Simulation summary

Task: estimate the optB88-vdW//rev-vdW-DF2 result for IrCl₃* + SiCl₃* → IrCl₂* + SiCl₄* on the Si-terminated IrSi(011) surface (b < a < c) (remark: this method puts whole depositions too far uphill; a bond is so stretched that an adsorbate may be little more than its pieces).
Answer: reaction energy with each species adsorbed separately 0.69 eV

Q: What does RPBE//r2SCAN+rVV10 give for the reaction O-SiH(NMe2)2* + H2O → O-SiH(NMe2)(OH)* + HNMe2 (co-reactant's ligand exchange; following O-H* + SiH(NMe2)3 → O-SiH(NMe2)2* + HNMe2; the grafted Si is bonded to one O of the surface) on SiO₂(101) surface (α-cristobalite) bearing 4.9 OH/nm² as single silanols (1.63 nm² supercell) (remark: not checked against measurements; other bonds change too)?
A: The net reaction energy including product desorption, from separated reactants to separated products is -0.69 eV.

Q: What does rev-vdW-DF2 give for the surface reaction CHC_ads → CH_ads + C_ads over Ru(0001) (remark: not checked against measurements)?
A: The reaction energy with each species adsorbed separately is -0.30 eV.

Task: estimate the RPBE//r2SCAN+rVV10 result for the reaction O-H* + (O)2Zr(C5H5)(NMe2)* → (O)3Zr(C5H5)* + HNMe2 (later ligand exchange; following O-H* + ZrCp(NMe2)3 → O-Zr(C5H5)(NMe2)2* + HNMe2 and then O-H* + O-Zr(C5H5)(NMe2)2* → (O)2Zr(C5H5)(NMe2)* + HNMe2; the grafted Zr is bonded to three O of the surface) on hydroxylated monoclinic ZrO₂(1̄11) with 4.5 bridging OH/nm² (1.33 nm² supercell) (remark: not checked against measurements).
Answer: E_rxn to fully separated products -0.20 eV, pre-desorption reaction energy (to adsorbed products) 0.09 eV and energy cost of desorbing the gaseous product from the surface -0.29 eV